DFT results

compound, system, theory, calculated energy band gap [eV]
rhombohedral perovskite KNbO3, "+1.6% (0001) biaxial strain, out-of-plane dimension fixed", GGA-PBE, 2.63